Calculated properties

When ordered Ta0.25Nb0.75 (Fm-3m, cubic) is calculated with DFT-PBEsol, the volume is 17.5 Å³ per atom.

We ran PET-MAD-S 1.6 (machine-learned potential) on ordered ZrS1.75Se0.25 (R3m, rhombohedral) and found that its volume is 24.3 Å³ per atom.

When Hf2N2O (Cc) is calculated with DFT-PBEsol, the volume is 12.4 Å³ per atom.

We ran PBE+D3(BJ) on Li2TiWF12 (R-3m, rhombohedral) and found that its volume is 15.9 Å³ per atom.